Calculated properties

## Zr3Cu2Zn in Fd-3m
r2SCAN results
phonon energy below which half of the resistivity at 77 K lies: 9.9 meV

## SmPd2Al3 in P6/mmm
r2SCAN results
phonon energy below which half of the resistivity at 77 K lies: 13 meV

## D019 YAl3 in P63/mmc
r2SCAN results
phonon energy below which half of the resistivity at 77 K lies: 17 meV

## Mo2AlC in R3m
r2SCAN results
phonon energy below which half of the resistivity at 77 K lies: 21 meV

## Pr2Ni2In in P4/mbm
r2SCAN results
phonon energy below which half of the resistivity at 77 K lies: 9.9 meV

## β-tantalum in P-42_1m
r2SCAN results
phonon energy below which half of the resistivity at 77 K lies: 12 meV

## YScIn6 in P4/mmm
r2SCAN results
phonon energy below which half of the resistivity at 77 K lies: 11 meV

## β-diniobium carbide
r2SCAN results
phonon energy below which half of the resistivity at 77 K lies: 20 meV